Relaxed structures from a DFT study of the reaction O-WF5* + Me2NNH2 → O-WF4(NHNMe2)* + HF (co-reactant's ligand exchange; following O-H* + WF6 → O-WF5* + HF; the grafted W is bonded to one O of the surface) on α-cristobalite SiO2(101) with 4.9 single silanols per nm²

They can include metastable forms, forms that only their symmetry keeps from distorting, and reference structures, such as a clean host or a free molecule. Many lattices were held, and may come from another functional. Learned potentials proposed many of the starting structures, and made any amorphous part.

A slab (2 C, 5 F, 23 H, 2 N, 64 O, 32 Si and 1 W atoms), relaxed in r2SCAN+rVV10 with the first 40 atoms held:
129
Lattice="12.8567 0 0 -2.0524 12.6918 0 0 0 25" pbc="T T F"
H 7.08 2.814 6
H 3.353 5.987 6
H -0.375 9.16 6
H 8.755 12.333 6
H 1.73 0.184 6.474
H 10.859 3.357 6.474
H 7.132 6.53 6.474
H 3.405 9.703 6.474
O 5.86 1.102 7.332
O 2.133 4.275 7.332
O 11.262 7.448 7.332
O 7.535 10.621 7.332
Si 6.589 2.542 7.355
Si 2.862 5.715 7.355
Si -0.866 8.888 7.355
Si 8.264 12.061 7.355
Si 2.254 0.294 7.843
O 9.266 0.518 7.774
Si 11.383 3.467 7.843
O 5.539 3.691 7.774
Si 7.656 6.64 7.843
O 1.812 6.864 7.774
Si 3.929 9.813 7.843
O 10.942 10.037 7.774
O 0 2.816 7.898
O 9.129 5.989 7.898
O 5.402 9.162 7.898
O 1.675 12.335 7.898
Si 5.232 0.017 8.345
O 2.383 1.84 8.29
Si 1.505 3.19 8.345
O 11.512 5.013 8.29
Si 10.634 6.363 8.345
O 7.785 8.186 8.29
Si 6.907 9.536 8.345
O 4.058 11.358 8.29
O 7.806 2.577 8.414
O 4.078 5.75 8.414
O 0.351 8.923 8.414
O 9.48 12.096 8.414
Si 1.644 8.064 8.849
Si 10.779 11.238 8.847
Si 9.11 1.723 8.851
O 10.41 2.679 8.864
Si 5.378 4.894 8.859
O 6.681 5.849 8.864
O 2.955 9.013 8.868
O -0.774 12.192 8.867
O 5.249 0.622 9.845
O 1.537 3.834 9.823
O 10.665 7.024 9.814
O 6.951 10.116 9.852
O 1.379 7.484 10.331
O 10.553 10.659 10.335
O 8.953 1.162 10.357
O 5.195 4.344 10.367
O 0.117 2.139 11.232
O 9.196 5.349 11.192
Si 9.992 6.757 11.247
Si 4.608 0.377 11.307
Si 0.881 3.568 11.267
O 5.425 8.55 11.343
Si 6.27 9.928 11.3
O 1.766 11.656 11.307
O 3.605 1.599 11.645
O -0.163 4.752 11.609
O 8.969 7.959 11.598
O 5.329 11.212 11.558
Si 9.442 1.4 11.883
Si 5.668 4.554 11.907
Si 1.901 7.648 11.852
Si 11.087 10.851 11.85
O 3.366 6.987 11.97
O -0.314 10.188 12.014
O 7.148 3.949 12.137
O 10.903 0.768 12.159
O -1.63 12.41 12.244
O 9.55 2.967 12.254
O 5.767 6.117 12.314
O 2.064 9.199 12.276
O 5.78 0.403 12.429
Si 12.466 1.105 12.378
O 2.039 3.589 12.394
Si 8.694 4.332 12.358
O 11.147 6.759 12.377
Si 4.854 7.448 12.398
Si 1.213 10.574 12.393
O 7.423 9.91 12.457
Si -0.402 5.883 12.746
Si 5.095 12.296 12.743
O 8.389 0.634 12.835
Si 3.366 2.74 12.773
O 4.632 3.743 12.847
O 0.877 6.867 12.834
Si 8.788 9.072 12.754
O 10.024 10.107 12.823
O -0.145 1.764 13.848
O 8.925 5.06 13.801
O 4.931 8.026 13.909
O 1.324 11.202 13.873
H 9.832 5.024 14.143
O 4.973 11.447 14.104
H 0.772 1.743 14.164
O 2.993 2.065 14.205
O -0.782 5.177 14.164
H 8.605 7.409 14.236
O 8.606 8.377 14.216
H 4.267 8.667 14.229
H -0.373 4.326 14.363
H 3.534 1.341 14.542
H 1.986 10.816 14.473
H 7.452 11.823 14.481
H 6.61 9.661 14.589
F 3.436 9.965 15.186
H 8.759 11.039 15.433
N 6.237 9.781 15.531
C 7.831 11.616 15.479
F 7.466 0.37 15.731
W 4.686 11.304 15.997
F 3.049 12.18 16.036
H 7.988 12.564 15.992
H 6.215 8.909 16.051
N 6.829 10.861 16.254
F 4.529 9.876 17.257
H 8.226 9.888 17.487
C 7.325 10.499 17.593
F 4.88 12.069 17.728
H 6.544 9.975 18.139
H 7.553 11.429 18.11

A slab (2 C, 5 F, 23 H, 2 N, 64 O, 32 Si and 1 W atoms), relaxed in r2SCAN+rVV10 with the first 40 atoms held:
129
Lattice="12.8567 0 0 -2.0524 12.6918 0 0 0 25" pbc="T T F"
H 7.08 2.814 6
H 3.353 5.987 6
H -0.375 9.16 6
H 8.755 12.333 6
H 1.73 0.184 6.474
H 10.859 3.357 6.474
H 7.132 6.53 6.474
H 3.405 9.703 6.474
O 5.86 1.102 7.332
O 2.133 4.275 7.332
O 11.262 7.448 7.332
O 7.535 10.621 7.332
Si 6.589 2.542 7.355
Si 2.862 5.715 7.355
Si -0.866 8.888 7.355
Si 8.264 12.061 7.355
Si 2.254 0.294 7.843
O 9.266 0.518 7.774
Si 11.383 3.467 7.843
O 5.539 3.691 7.774
Si 7.656 6.64 7.843
O 1.812 6.864 7.774
Si 3.929 9.813 7.843
O 10.942 10.037 7.774
O 0 2.816 7.898
O 9.129 5.989 7.898
O 5.402 9.162 7.898
O 1.675 12.335 7.898
Si 5.232 0.017 8.345
O 2.383 1.84 8.29
Si 1.505 3.19 8.345
O 11.512 5.013 8.29
Si 10.634 6.363 8.345
O 7.785 8.186 8.29
Si 6.907 9.536 8.345
O 4.058 11.358 8.29
O 7.806 2.577 8.414
O 4.078 5.75 8.414
O 0.351 8.923 8.414
O 9.48 12.096 8.414
Si 1.641 8.061 8.843
Si 9.11 1.723 8.851
O 10.41 2.68 8.863
Si 5.378 4.894 8.86
O 6.68 5.851 8.864
O 2.953 9.009 8.871
Si 10.781 11.239 8.85
O -0.772 12.192 8.865
O 5.267 0.614 9.848
O 1.551 3.851 9.814
O 10.672 7.028 9.812
O 6.917 10.108 9.856
O 1.345 7.446 10.303
O 10.577 10.674 10.348
O 8.953 1.168 10.358
O 5.203 4.351 10.374
O 0.153 2.129 11.194
O 9.188 5.376 11.196
Si 10.004 6.772 11.249
Si 4.641 0.383 11.319
Si 0.894 3.567 11.253
Si 6.29 9.95 11.333
O 1.791 11.67 11.34
O 5.456 8.569 11.457
O 3.632 1.606 11.637
O -0.166 4.734 11.6
O 8.998 7.984 11.604
O 5.337 11.22 11.61
Si 1.895 7.608 11.81
Si 9.462 1.421 11.877
Si 5.677 4.554 11.914
O 3.364 6.94 11.88
Si -1.734 10.867 11.862
O -0.279 10.204 12.03
O 10.926 0.791 12.125
O 7.158 3.958 12.144
O 9.575 2.994 12.235
O 2.081 9.164 12.192
O 5.761 6.116 12.339
O -1.606 12.426 12.263
O 5.802 0.412 12.45
Si 12.484 1.122 12.36
O 2.055 3.598 12.378
Si 8.705 4.347 12.358
O 11.162 6.753 12.376
Si 4.811 7.423 12.401
O 7.482 9.964 12.436
Si 1.264 10.547 12.386
Si -0.394 5.862 12.741
O 8.405 0.685 12.841
Si 3.375 2.744 12.761
O 0.893 6.839 12.822
Si 8.821 9.108 12.751
O 10.079 10.107 12.839
Si 5.13 12.327 12.78
O 4.642 3.743 12.857
O -0.127 1.839 13.804
O 8.937 5.069 13.807
O 4.583 7.956 13.925
O 1.488 11.108 13.887
H 0.779 1.788 14.146
O 2.995 2.056 14.189
H 9.842 5.016 14.151
O -0.769 5.145 14.155
H 8.65 7.428 14.22
O 8.6 8.394 14.205
O 5.079 11.549 14.19
H -0.424 4.255 14.302
H 5.222 8.532 14.445
H 3.511 1.295 14.479
H 1.831 10.448 14.513
H 3.254 8.453 14.601
H 7.054 9.403 14.966
F 2.529 8.81 15.13
N 6.136 9.547 15.399
F 7.433 11.81 15.748
F 7.3 0.576 15.929
W 5.626 11.438 16.015
F 3.924 10.904 16.508
N 6.236 9.507 16.804
H 8.28 10.009 16.839
H 4.302 8.693 16.943
H 7.895 8.338 17.342
H 5.631 7.591 17.411
C 7.581 9.384 17.388
C 5.258 8.619 17.455
F 5.938 11.899 17.831
H 7.529 9.716 18.425
H 5.148 8.935 18.493

A slab (2 C, 5 F, 23 H, 2 N, 64 O, 32 Si and 1 W atoms), relaxed in r2SCAN+rVV10 with the first 40 atoms held:
129
Lattice="12.8567 0 0 -2.0524 12.6918 0 0 0 25" pbc="T T F"
H 7.08 2.814 6
H 3.353 5.987 6
H -0.375 9.16 6
H 8.755 12.333 6
H 1.73 0.184 6.474
H 10.859 3.357 6.474
H 7.132 6.53 6.474
H 3.405 9.703 6.474
O 5.86 1.102 7.332
O 2.133 4.275 7.332
O 11.262 7.448 7.332
O 7.535 10.621 7.332
Si 6.589 2.542 7.355
Si 2.862 5.715 7.355
Si -0.866 8.888 7.355
Si 8.264 12.061 7.355
Si 2.254 0.294 7.843
O 9.266 0.518 7.774
Si 11.383 3.467 7.843
O 5.539 3.691 7.774
Si 7.656 6.64 7.843
O 1.812 6.864 7.774
Si 3.929 9.813 7.843
O 10.942 10.037 7.774
O 0 2.816 7.898
O 9.129 5.989 7.898
O 5.402 9.162 7.898
O 1.675 12.335 7.898
Si 5.232 0.017 8.345
O 2.383 1.84 8.29
Si 1.505 3.19 8.345
O 11.512 5.013 8.29
Si 10.634 6.363 8.345
O 7.785 8.186 8.29
Si 6.907 9.536 8.345
O 4.058 11.358 8.29
O 7.806 2.577 8.414
O 4.078 5.75 8.414
O 0.351 8.923 8.414
O 9.48 12.096 8.414
Si 9.11 1.721 8.845
Si 5.376 4.89 8.85
Si 10.781 11.239 8.844
O 10.408 2.679 8.866
O 6.679 5.847 8.867
Si 1.646 8.063 8.852
O 2.953 9.018 8.868
O -0.772 12.193 8.865
O 5.254 0.644 9.834
O 1.565 3.857 9.809
O 10.651 7.017 9.822
O 6.907 10.135 9.856
O 8.956 1.126 10.342
O 5.188 4.27 10.331
O 1.415 7.48 10.339
O 10.566 10.66 10.329
O 0.193 2.122 11.188
O 9.224 5.364 11.244
Si 4.643 0.384 11.301
Si 0.922 3.565 11.251
Si 10.023 6.778 11.288
O 1.866 11.634 11.317
O 5.496 8.507 11.363
Si 6.341 9.882 11.353
O -0.141 4.722 11.606
O 3.609 1.561 11.681
O 9.031 7.974 11.693
Si 9.523 1.375 11.839
Si 5.713 4.469 11.848
Si -1.713 10.844 11.828
O 5.339 11.107 11.751
Si 1.969 7.61 11.855
O -0.25 10.169 11.935
O 3.44 6.963 11.951
O 10.982 0.738 12.074
O 7.189 3.835 12.052
O 9.631 2.945 12.179
O 5.842 6.028 12.223
O -1.532 12.407 12.209
Si 12.538 1.085 12.33
Si 8.719 4.27 12.322
O 2.104 9.162 12.299
O 5.86 0.456 12.377
O 2.09 3.604 12.368
O 11.215 6.742 12.38
Si 4.947 7.374 12.388
Si 1.264 10.541 12.352
O 7.517 9.909 12.453
Si -0.348 5.854 12.748
Si 5.154 12.351 12.736
O 8.478 0.631 12.832
Si 3.389 2.735 12.78
O 4.696 3.689 12.841
O 0.951 6.815 12.834
O 10.123 10.125 12.831
Si 8.868 9.099 12.866
O -0.106 1.777 13.792
O 8.842 4.874 13.833
O 1.389 11.227 13.82
O 5.055 7.893 13.906
H 0.796 1.734 14.146
H 9.742 5.095 14.118
O 2.998 2.116 14.229
O -0.709 5.137 14.167
H -0.395 4.233 14.289
O 8.859 8.509 14.343
O 4.921 11.831 14.303
H 5.475 7.219 14.519
H 3.586 1.461 14.627
H 1.506 10.653 14.583
H 7.07 5.623 14.816
H 8.18 7.989 14.863
N 6.488 6.177 15.447
F 5.036 0.482 15.468
F 3.24 10.604 15.985
W 4.382 12.067 16.031
H 6.105 5.536 16.15
N 7.366 7.12 16.077
F 7.513 0.862 16.227
H 5.836 8.534 16.225
H 8.964 5.783 16.276
F 5.71 11.008 16.742
C 8.378 6.459 16.898
C 6.562 8.043 16.87
H 9.041 7.215 17.32
H 7.221 8.797 17.3
H 7.916 5.885 17.717
H 6.034 7.522 17.685
F 3.766 12.403 17.755

A slab (2 C, 5 F, 23 H, 2 N, 64 O, 32 Si and 1 W atoms), relaxed in r2SCAN+rVV10 with the first 40 atoms held:
129
Lattice="12.8567 0 0 -2.0524 12.6918 0 0 0 25" pbc="T T F"
H 7.08 2.814 6
H 3.353 5.987 6
H -0.375 9.16 6
H 8.755 12.333 6
H 1.73 0.184 6.474
H 10.859 3.357 6.474
H 7.132 6.53 6.474
H 3.405 9.703 6.474
O 5.86 1.102 7.332
O 2.133 4.275 7.332
O 11.262 7.448 7.332
O 7.535 10.621 7.332
Si 6.589 2.542 7.355
Si 2.862 5.715 7.355
Si -0.866 8.888 7.355
Si 8.264 12.061 7.355
Si 2.254 0.294 7.843
O 9.266 0.518 7.774
Si 11.383 3.467 7.843
O 5.539 3.691 7.774
Si 7.656 6.64 7.843
O 1.812 6.864 7.774
Si 3.929 9.813 7.843
O 10.942 10.037 7.774
O 0 2.816 7.898
O 9.129 5.989 7.898
O 5.402 9.162 7.898
O 1.675 12.335 7.898
Si 5.232 0.017 8.345
O 2.383 1.84 8.29
Si 1.505 3.19 8.345
O 11.512 5.013 8.29
Si 10.634 6.363 8.345
O 7.785 8.186 8.29
Si 6.907 9.536 8.345
O 4.058 11.358 8.29
O 7.806 2.577 8.414
O 4.078 5.75 8.414
O 0.351 8.923 8.414
O 9.48 12.096 8.414
Si 9.109 1.721 8.847
Si 10.779 11.24 8.842
O 10.408 2.678 8.865
Si 5.378 4.893 8.854
O 6.681 5.847 8.865
Si 1.647 8.064 8.853
O 2.953 9.018 8.868
O -0.772 12.192 8.866
O 5.262 0.64 9.837
O 1.554 3.843 9.818
O 10.65 6.999 9.829
O 6.928 10.142 9.846
O 8.948 1.127 10.342
O 5.196 4.301 10.345
O 1.405 7.489 10.342
O 10.556 10.66 10.327
O 0.131 2.141 11.197
Si 4.623 0.368 11.29
Si 0.897 3.566 11.258
O 9.213 5.364 11.288
Si 10.015 6.77 11.292
O 5.495 8.479 11.296
Si 6.303 9.871 11.312
O 1.823 11.629 11.272
O -0.143 4.748 11.61
O 3.589 1.549 11.657
O 9.026 7.989 11.66
O 5.3 11.103 11.66
Si -1.725 10.862 11.823
Si 9.484 1.365 11.852
Si 5.693 4.497 11.876
Si 1.96 7.629 11.858
O 3.425 6.979 11.954
O -0.274 10.177 11.952
O 10.943 0.729 12.099
O 7.167 3.864 12.093
O 9.589 2.931 12.208
O -1.558 12.424 12.201
Si 12.497 1.095 12.339
O 5.807 6.048 12.286
O 2.089 9.183 12.297
Si 1.246 10.557 12.345
O 5.812 0.404 12.401
O 2.054 3.569 12.389
Si 8.7 4.273 12.376
O 11.201 6.77 12.394
Si 4.928 7.412 12.4
O 7.47 9.911 12.433
Si 5.121 12.299 12.71
O 8.429 0.598 12.818
Si 3.371 2.711 12.768
O 4.656 3.685 12.819
Si -0.356 5.877 12.753
O 0.937 6.842 12.84
Si 8.835 9.131 12.796
O 10.099 10.14 12.83
O -0.134 1.77 13.805
O 1.355 11.259 13.806
O 8.858 4.865 13.884
O 4.994 8.05 13.86
H 0.769 1.719 14.155
O 3.018 2.059 14.217
H 9.767 4.963 14.203
O -0.726 5.168 14.173
O 4.945 11.645 14.22
H -0.358 4.291 14.339
O 8.682 8.498 14.285
H 3.555 1.324 14.538
H 1.715 10.729 14.527
H 5.586 7.587 14.566
H 9.504 8.408 14.775
H 6.019 4.398 15.043
H 7.398 6.497 15.06
H 4.564 5.427 15.159
N 6.613 6.899 15.588
F 3.198 10.179 15.648
C 5.354 4.944 15.735
F 5.308 0.07 15.861
W 4.548 11.421 15.99
H 6.982 7.681 16.122
F 5.749 10.044 16.217
H 4.902 4.222 16.417
N 6.072 5.943 16.509
F 5.818 12.662 16.486
H 7.869 4.801 16.648
C 7.137 5.328 17.287
F 4.093 11.31 17.786
H 7.656 6.096 17.866
H 6.702 4.61 17.985

A slab (2 C, 5 F, 23 H, 2 N, 64 O, 32 Si and 1 W atoms), relaxed in r2SCAN+rVV10 with the first 40 atoms held:
129
Lattice="12.8567 0 0 -2.0524 12.6918 0 0 0 25" pbc="T T F"
H 7.08 2.814 6
H 3.353 5.987 6
H -0.375 9.16 6
H 8.755 12.333 6
H 1.73 0.184 6.474
H 10.859 3.357 6.474
H 7.132 6.53 6.474
H 3.405 9.703 6.474
O 5.86 1.102 7.332
O 2.133 4.275 7.332
O 11.262 7.448 7.332
O 7.535 10.621 7.332
Si 6.589 2.542 7.355
Si 2.862 5.715 7.355
Si -0.866 8.888 7.355
Si 8.264 12.061 7.355
Si 2.254 0.294 7.843
O 9.266 0.518 7.774
Si 11.383 3.467 7.843
O 5.539 3.691 7.774
Si 7.656 6.64 7.843
O 1.812 6.864 7.774
Si 3.929 9.813 7.843
O 10.942 10.037 7.774
O 0 2.816 7.898
O 9.129 5.989 7.898
O 5.402 9.162 7.898
O 1.675 12.335 7.898
Si 5.232 0.017 8.345
O 2.383 1.84 8.29
Si 1.505 3.19 8.345
O 11.512 5.013 8.29
Si 10.634 6.363 8.345
O 7.785 8.186 8.29
Si 6.907 9.536 8.345
O 4.058 11.358 8.29
O 7.806 2.577 8.414
O 4.078 5.75 8.414
O 0.351 8.923 8.414
O 9.48 12.096 8.414
Si 9.109 1.722 8.85
O 10.41 2.678 8.864
Si 5.378 4.893 8.854
O 6.68 5.849 8.865
Si 1.651 8.067 8.852
O 2.956 9.02 8.868
Si 10.774 11.237 8.852
O -0.773 12.186 8.867
O 5.253 0.629 9.84
O 1.545 3.826 9.827
O 10.675 7.011 9.819
O 6.909 10.161 9.833
O 10.513 10.662 10.337
O 8.942 1.157 10.352
O 5.185 4.322 10.354
O 1.46 7.49 10.351
O 0.141 2.108 11.224
O 9.195 5.334 11.19
Si 9.99 6.744 11.249
Si 4.588 0.378 11.29
Si 0.89 3.544 11.27
O 5.466 8.52 11.303
Si 6.268 9.929 11.292
O 1.737 11.663 11.263
O 3.589 1.601 11.625
O -0.157 4.73 11.605
O 8.97 7.945 11.587
O 5.264 11.147 11.636
Si 9.441 1.387 11.877
Si 5.67 4.522 11.888
Si 1.917 7.685 11.889
Si 11.05 10.818 11.856
O -0.34 10.162 11.958
O 10.903 0.762 12.131
O 7.148 3.917 12.111
O 3.389 7.074 12.153
O 9.551 2.952 12.261
O 5.776 6.088 12.278
O 2.026 9.239 12.318
O -1.657 12.373 12.271
O 5.754 0.395 12.418
Si 12.462 1.085 12.374
O 2.041 3.579 12.406
Si 8.689 4.313 12.35
O 11.144 6.728 12.384
Si 4.933 7.457 12.407
O 7.446 9.942 12.398
Si 1.161 10.614 12.366
Si -0.393 5.862 12.739
Si 5.07 12.304 12.746
O 8.375 0.618 12.814
Si 3.367 2.724 12.776
O 4.633 3.73 12.84
O 0.87 6.872 12.824
Si 8.748 9.051 12.754
O 10.032 10.032 12.842
O -0.149 1.784 13.826
O 8.9 5.044 13.796
O 1.247 11.316 13.808
O 5.096 8.102 13.903
H 0.753 1.713 14.175
O 3.029 2.035 14.207
H 9.786 4.961 14.177
O -0.721 5.153 14.169
H 8.66 7.373 14.233
H 6.007 8.257 14.199
O 8.398 8.3 14.154
O 4.948 11.583 14.209
H -0.391 4.255 14.3
H 3.572 1.294 14.509
H 1.623 10.806 14.58
H 2.517 8.083 14.715
H 4.084 9.521 15.169
F 6.809 1.116 15.346
H 0.893 8.286 15.396
C 1.959 8.402 15.594
F 2.916 12.458 15.794
N 2.235 9.818 15.869
N 3.658 9.997 15.972
W 4.75 12.053 16.011
F 5.926 10.582 16.252
H 2.241 7.765 16.446
F 8.287 0.146 16.808
H 4.014 9.521 16.81
H 0.517 10.067 17.003
C 1.59 10.224 17.12
H 1.784 11.273 17.32
F 4.184 11.838 17.786
H 1.945 9.614 17.965

A slab (2 C, 5 F, 23 H, 2 N, 64 O, 32 Si and 1 W atoms), relaxed in r2SCAN+rVV10 with the first 40 atoms held:
129
Lattice="12.8567 0 0 -2.0524 12.6918 0 0 0 25" pbc="T T F"
H 7.08 2.814 6
H 3.353 5.987 6
H -0.375 9.16 6
H 8.755 12.333 6
H 1.73 0.184 6.474
H 10.859 3.357 6.474
H 7.132 6.53 6.474
H 3.405 9.703 6.474
O 5.86 1.102 7.332
O 2.133 4.275 7.332
O 11.262 7.448 7.332
O 7.535 10.621 7.332
Si 6.589 2.542 7.355
Si 2.862 5.715 7.355
Si -0.866 8.888 7.355
Si 8.264 12.061 7.355
Si 2.254 0.294 7.843
O 9.266 0.518 7.774
Si 11.383 3.467 7.843
O 5.539 3.691 7.774
Si 7.656 6.64 7.843
O 1.812 6.864 7.774
Si 3.929 9.813 7.843
O 10.942 10.037 7.774
O 0 2.816 7.898
O 9.129 5.989 7.898
O 5.402 9.162 7.898
O 1.675 12.335 7.898
Si 5.232 0.017 8.345
O 2.383 1.84 8.29
Si 1.505 3.19 8.345
O 11.512 5.013 8.29
Si 10.634 6.363 8.345
O 7.785 8.186 8.29
Si 6.907 9.536 8.345
O 4.058 11.358 8.29
O 7.806 2.577 8.414
O 4.078 5.75 8.414
O 0.351 8.923 8.414
O 9.48 12.096 8.414
Si 9.103 1.723 8.84
O 10.411 2.67 8.869
Si 5.38 4.893 8.852
O 6.68 5.853 8.863
Si 1.646 8.06 8.853
O 2.952 9.018 8.87
Si 10.779 11.242 8.854
O -0.768 12.187 8.869
O 1.588 3.82 9.823
O 10.69 7.015 9.818
O 6.931 10.159 9.84
O 5.221 0.619 9.851
O 8.865 1.147 10.328
O 5.221 4.303 10.343
O 1.417 7.455 10.332
O 10.554 10.71 10.366
O 0.239 2.054 11.201
O 9.284 5.285 11.182
Si 4.628 0.373 11.335
Si 0.967 3.502 11.275
Si 10.059 6.704 11.263
O 5.517 8.47 11.268
Si 6.321 9.867 11.303
O 1.84 11.622 11.368
O -0.122 4.657 11.593
O 9.028 7.887 11.641
O 5.311 11.072 11.704
Si 9.488 1.339 11.806
O 3.614 1.546 11.757
O 10.945 0.668 11.877
Si 5.74 4.501 11.867
Si 1.955 7.577 11.854
Si 11.085 10.842 11.889
O 3.44 6.963 11.971
O -0.296 10.203 12.003
O 7.219 3.878 12.071
O 9.621 2.888 12.229
O 5.868 6.067 12.25
Si 12.442 1.094 12.334
Si 8.761 4.256 12.328
Si 4.95 7.391 12.348
O 2.068 9.134 12.281
O 5.865 0.409 12.394
O 2.109 3.556 12.409
O 11.228 6.686 12.379
O 7.494 9.871 12.416
Si 1.241 10.512 12.386
O -1.651 12.375 12.416
Si -0.335 5.777 12.741
Si 5.154 12.298 12.723
O 8.491 0.559 12.822
O 4.712 3.735 12.828
O 0.949 6.763 12.827
Si 8.815 9.008 12.788
Si 3.44 2.736 12.871
O 10.076 10.024 12.856
O 12.477 1.898 13.73
O 8.978 4.954 13.787
O 4.952 8.031 13.835
O 1.338 11.076 13.91
H 9.886 4.918 14.127
O -0.687 5.023 14.142
H -0.458 4.079 14.16
O 8.551 8.309 14.228
H 8.718 7.36 14.29
H 5.785 8.189 14.291
O 4.984 11.684 14.256
O 3.34 2.208 14.373
H 1.951 10.631 14.508
H -0.142 1.375 14.588
H -0.46 12.297 14.557
H 2.717 1.501 14.687
N 1.716 0.224 15.355
H 10.32 11.453 15.394
N 0.419 0.601 15.836
F 5.947 9.775 15.84
F 3.353 10.245 15.773
W 4.888 11.281 16.032
H 0.156 12.367 16.067
C 10.429 12.131 16.244
F 5.849 0.038 16.379
F 6.387 12.291 16.413
H 1.172 2.413 16.547
H 9.437 12.465 16.556
C 0.592 1.566 16.917
H 10.907 11.593 17.076
H 12.466 1.908 17.244
H 1.116 1.118 17.775
F 4.775 10.871 17.839

A slab (5 F, 15 H, 64 O, 32 Si and 1 W atoms), relaxed in r2SCAN+rVV10 with the first 40 atoms held:
117
Lattice="12.8567 0 0 -2.0524 12.6918 0 0 0 25" pbc="T T F"
H 7.08 2.814 6
H 3.353 5.987 6
H -0.375 9.16 6
H 8.755 12.333 6
H 1.73 0.184 6.474
H 10.859 3.357 6.474
H 7.132 6.53 6.474
H 3.405 9.703 6.474
O 5.86 1.102 7.332
O 2.133 4.275 7.332
O 11.262 7.448 7.332
O 7.535 10.621 7.332
Si 6.589 2.542 7.355
Si 2.862 5.715 7.355
Si -0.866 8.888 7.355
Si 8.264 12.061 7.355
Si 2.254 0.294 7.843
O 9.266 0.518 7.774
Si 11.383 3.467 7.843
O 5.539 3.691 7.774
Si 7.656 6.64 7.843
O 1.812 6.864 7.774
Si 3.929 9.813 7.843
O 10.942 10.037 7.774
O 0 2.816 7.898
O 9.129 5.989 7.898
O 5.402 9.162 7.898
O 1.675 12.335 7.898
Si 5.232 0.017 8.345
O 2.383 1.84 8.29
Si 1.505 3.19 8.345
O 11.512 5.013 8.29
Si 10.634 6.363 8.345
O 7.785 8.186 8.29
Si 6.907 9.536 8.345
O 4.058 11.358 8.29
O 7.806 2.577 8.414
O 4.078 5.75 8.414
O 0.351 8.923 8.414
O 9.48 12.096 8.414
Si 9.11 1.722 8.845
Si 10.779 11.238 8.849
O 10.41 2.679 8.866
Si 5.377 4.89 8.853
O 6.678 5.848 8.866
Si 1.649 8.065 8.852
O 2.954 9.02 8.869
O -0.771 12.189 8.867
O 5.267 0.636 9.837
O 1.556 3.844 9.817
O 10.646 7.009 9.824
O 6.906 10.158 9.84
O 8.954 1.128 10.34
O 5.18 4.287 10.338
O 1.433 7.495 10.347
O 10.558 10.662 10.338
O 0.176 2.119 11.209
Si 4.632 0.381 11.294
Si 0.912 3.561 11.263
O 9.218 5.361 11.269
Si 10.014 6.77 11.291
O 5.514 8.494 11.327
Si 6.316 9.896 11.317
O 1.838 11.636 11.296
O -0.139 4.73 11.616
O 3.603 1.566 11.653
O 9.017 7.979 11.666
O 5.293 11.103 11.705
Si 9.503 1.379 11.844
Si -1.736 10.839 11.845
Si 5.712 4.473 11.859
Si 1.955 7.634 11.872
O 7.182 3.834 12.036
O 3.431 7.002 12.02
O -0.272 10.167 11.961
O 10.958 0.734 12.087
O 9.612 2.942 12.198
O 5.836 6.037 12.232
O -1.566 12.398 12.236
Si 12.511 1.086 12.35
O 2.088 9.186 12.327
O 5.822 0.429 12.403
O 2.08 3.591 12.383
Si 8.703 4.274 12.36
O 11.208 6.757 12.38
Si 4.961 7.382 12.378
O 7.497 9.95 12.411
Si 1.242 10.564 12.354
Si 5.133 12.334 12.723
O 8.448 0.618 12.814
Si 3.388 2.725 12.77
O 4.682 3.69 12.834
Si -0.359 5.862 12.759
O 0.934 6.836 12.838
Si 8.826 9.11 12.82
O 10.108 10.094 12.851
O -0.134 1.772 13.812
O 1.377 11.295 13.802
O 8.787 4.866 13.861
O 5.173 7.907 13.896
H 0.766 1.735 14.168
O 3.018 2.055 14.206
H 9.653 5.101 14.216
O -0.701 5.159 14.181
H -0.407 4.251 14.316
H 4.485 8.424 14.33
O 8.672 8.488 14.298
O 4.962 11.734 14.258
H 3.533 1.3 14.51
H 7.811 8.136 14.549
H 1.359 10.749 14.593
F 3.544 9.772 15.319
F 6.049 10.03 15.968
W 4.613 11.185 15.963
F 3.084 12.236 16.041
F 5.62 12.523 16.714
F 4.186 10.593 17.665
